Calculated properties

compound & space group & method & shear modulus [GPa] & Young's modulus [GPa] & Poisson ratio & density [g/cm³] & hydrostatic bulk modulus [GPa] & universal anisotropy index \\
\hline
Sc2SnSe4 & Fd-3m & r²SCAN+rVV10 & 4.3 & 12.6 & 0.46 & 4.57 & 55.3 & 0.00 \\